DFT results

tetragonal Mg₂Pd₉Bi in P4/mmm, No. 123 was studied in DFT-r2SCAN, where its absorption cross section per unit volume of a small sphere in water from 400 to 700 nm equals 14 μm²/μm³ and its absorption cross section per unit volume of a small sphere in water from 700 to 1350 nm equals 4.1 μm²/μm³.

rhombohedral La₂IrAu in R3̄m, No. 166 was studied in DFT-r2SCAN, where its absorption cross section per unit volume of a small sphere in water from 400 to 700 nm equals 17 μm²/μm³ and its absorption cross section per unit volume of a small sphere in water from 700 to 1350 nm equals 5.5 μm²/μm³.

tetragonal Sc₅Sb₄As in I4/mmm, No. 139 was studied in DFT-r2SCAN, where its absorption cross section per unit volume of a small sphere in water from 400 to 700 nm equals 13 μm²/μm³ and its absorption cross section per unit volume of a small sphere in water from 700 to 1350 nm equals 4.3 μm²/μm³.

Ba2Pd6AlB in R-3m was studied in DFT-r2SCAN, where its absorption cross section per unit volume of a small sphere in water from 400 to 700 nm equals 18 μm²/μm³ and its absorption cross section per unit volume of a small sphere in water from 700 to 1350 nm equals 6.9 μm²/μm³.